Calculated properties

## rutile TiO2 (P42/mnm)
GLLB-SC results
theoretical excess of the least direct gap over the band gap in GLLB-SC: 0.00 eV